DFT results

r2SCAN+rVV10 predicts that an unsupported (111) nanosheet comprising 5 cationic layers of orthorhombic Pca21-HfO2 (polar axis: c, biaxial strain: -3%, adsorbates per 42 Å² cell: 1 OH⁻ (positive face) + 1 H⁺ (negative face)) (remark: not checked against measurements) has a relaxation of the metal-layer spacing d_1,2 compared with the bulk crystal (first layer on the positive side of the polarization) of 0.1 %, a relaxation of the metal-layer spacing d_2,3 compared with the bulk crystal (first layer on the positive side of the polarization) of -0.3 %, a relaxation of the metal-layer spacing d_3,4 compared with the bulk crystal (first layer on the positive side of the polarization) of 0.2 % and a relaxation of the metal-layer spacing d_4,5 compared with the bulk crystal (first layer on the positive side of the polarization) of -0.2 %.